Calculated properties

[r2SCAN] orthorhombic Mo6Nb4TiTa (Cmmm), 2 + 2 superlattice: average distance between Ta and its 8 nearest neighbours = 2.785 Å
[r2SCAN] orthorhombic ordered TiTa0.5Nb0.5 (Pmm2), 1 + 1 superlattice: average distance between Ta and its 8 nearest neighbours = 2.854 Å